Experimentally, CrO(OH) (bracewellite, Pnma) has a density of 4.47 g/cm³ (single crystal). Calculations on chromium oxyhydroxide (#31) with r²SCAN yield a mass density of 4.53 g/cc, an energy relative to the most stable decomposition products of -19 meV/atom and a cohesive energy of 4.81 eV atom⁻¹.